Calculated properties

Crystal	Theory	Remark	Result
Ag(001) on YF3(001) (β-YF3 structure)	r2SCAN+rVV10 with HSE06 band edges	-	electron barrier 4.23 eV
YPt2 on H-terminated diamond(110)	r2SCAN with HSE06 band edges	this method failed its lab check	electron barrier 4.42 eV; hole barrier 0.88 eV
Rh(111) on ZnF2(100) (rutile structure)	r2SCAN+rVV10 with HSE06 band edges	-	electron barrier 2.14 eV
YGa2(10-11) [P6/mmm] contact on As2S3(010) [P2_1/c]	r2SCAN+rVV10 with HSE06 band edges	this method failed a lab check: a barrier's change between two metals on one substrate	electron barrier 1.14 eV; hole barrier 1.56 eV